First-principles data

breakdown of CHNH$_{2}$ already adsorbed on ruthenium (10$\bar{1}$5) into NH$_{2}$* and CH* was studied in RPBE//rev-vdW-DF2, where its E$_{a}$ from the adsorbed reactant equals 0.94 eV.

Within LC-ωPBE-D3(BJ)/SMD//B3LYP-D4, the splitting of Si(OH)$_{3}$-OH at its Si-O bond by HF$_{2}$⁻ dissolved in water (no further explicit waters, etchant at 1 mol/L, associative path) (remark: this method missed its lab check; with so few waters the separated reactants lie too high, so the etchant seems too reactive) is found to have an overall free-energy barrier ΔG‡ (25 °C, largest climb from the reactants or any earlier minimum) of 40.1 kJ mol⁻¹ and a decadic logarithm of the Eyring–Polanyi rate per bond in s⁻¹ at 25 °C with etchant at 1 mol dm⁻³ of 5.8.

Within HSE06-D3//r²SCAN+rVV10, AlMe3 adsorbed on α-quartz SiO2(10-10) with 7.6 vicinal silanols per nm² (coverage 0.76 per nm², intact) (remark: the same calculation in r2SCAN+rVV10 missed its lab check) is found to have an adsorption energy relative to ½ Al2Me6 of -0.62 eV.

Within HSEsol, the point defect Ag$_\text{Ga}$ in IGZO in P2/m (ordered cation distribution, stable (not metastable) configuration for each charge state) (remark: the supercell may bias an open shell's anisotropy; not checked against measurements) is found to have a lowest diagonal component of the elastic dipole tensor in its principal axes, for charge state +1 and a Fermi level at the valence band edge (positive if it swells the crystal) of 6.1 eV, a middle principal elastic dipole moment at charge +1, Fermi level at VBM (sign convention: positive expands the crystal) of 9.4 eV and an elastic dipole tensor, max. principal value (q = +1, E$_{F}$ at VBM, > 0 for expansion) of 11.6 eV.

Within RPBE//rev-vdW-DF2, the reaction cyclo[C(CHCH2)CHCHCHCH]* → cyclo[C(CHCH)CHCHCHCH]* + H* on Ir(211) is found to have an E$_{a}$ from the adsorbed reactant of 0.87 eV.

a Pbcn HfO$_{2}$ (100) slab in vacuum (6 cation layers) (4.9 × 5.7 × 5.2 Å cell setting, -3% equibiaxial strain, adsorbate-free) was studied in r²SCAN+rVV10 (remark: not checked against measurements; the film left that phase as it relaxed, and what it became depends on the search), where its excess normal force per unit width per face along the 5.05 Å cell edge (positive in tension) equals 4.16 N/m, its excess in-plane normal force per unit width per face perpendicular to the 5.05 Å cell edge (positive in tension) equals 12.59 N/m and its per-face excess shear stress magnitude along the 5.05 Å cell vector equals 0.00 N/m.

The point defect Ga$_\text{Si}$ in silicon-I (charge state -1, free-carrier scattering neglected) was studied in r²SCAN + T-matrix and Boltzmann transport (remark: this method missed its lab check on dopants that give free carriers), where its defect concentration for a 10% reduction in lattice thermal conductivity at 300 K equals 7.8e+18 cm⁻³ and its defect concentration for a 50% reduction in lattice thermal conductivity at 300 K equals 1.7e+20 cm⁻³.

the reaction CH3NCH* → CH3N* + CH* on W(110) was studied in RPBE//rev-vdW-DF2, where its E$_{a}$ from the adsorbed reactant equals 0.57 eV.

Within r²SCAN+rVV10, the reaction Si2H6(g) → SiH3* + SiH3* (dissociative adsorption) at the two atoms of one dimer (bare Si and bare Si) on H-passivated Si(001)-2×1, except at the reaction site, with a single subsurface P atom just below that site (periodic surface cell, 2.36 nm²) is found to have a final-state Si–Si bond length for the shorter of the two newly formed bonds of 2.34 Å and a d(Si–Si) in the product, longer of two new bonds of 2.34 Å.

Pt(111) with adsorbed OH was studied in optB88-vdW//rev-vdW-DF2 (remark: the same calculation in rev-vdW-DF2 missed its lab check), where its ΔE$_{f}$ [H$_{2}$O(g)/H$_{2}$(g) reference] equals 0.63 eV.

Within harmonic transition-state theory on RPBE//rev-vdW-DF2, the elementary step CH$_{3}$C(O)$_{2}$CHC(CH$_{3}$)O* + * → CH$_{3}$C(O)$_{2}$CHC(CH$_{2}$)O* + H* on Mo(111) is found to have a log10 of the rate constant of the forward reaction in s⁻¹ at 200 °C of 11.1, a log10 of the rate constant of the forward reaction in s⁻¹ at 300 °C of 11.3, a log10 of the rate constant of the forward reaction in s⁻¹ at 400 °C of 11.5 and a log10 of the backward rate constant in site⁻¹ s⁻¹ at 300 °C and unit coverages of 7.8.

Ti(OiPr)4 adsorbed on β-Si3N4(0001) with 6.0 F and 6.0 NH per nm² (intact molecule, surface coverage 0.67 nm^-2) was studied in r²SCAN+rVV10 (remark: not checked against measurements), where its E$_{ads}$ (negative for stable adsorption) equals -1.09 eV.